Calculated properties

r2SCAN+rVV10 gives rhombohedral Li2NbO6Ta [#146] (R3 ordered phase, 60% dissimilar pairs) (remark: doubtful: it includes the strain energy of another functional's geometry) an energy measured from that of the R3 ordering with an unlike-pair fraction of 70% of 108.0 meV atom⁻¹.